With r²SCAN, we obtain for an O atom (bonded to 2 In, 1 Ga and 1 Zn at 1.92 to 2.16 Å) in low-density amorphous structure of InGaZnO4 at 4.75 grams per cubic centimetre (defect-free, quenched sample 5) (remark: such values missed their lab check; a learned potential made the glass) a ¹⁷O quadrupolar coupling constant C_Q of -1.75 MHz and an electric-field-gradient (EFG) asymmetry η of 0.71.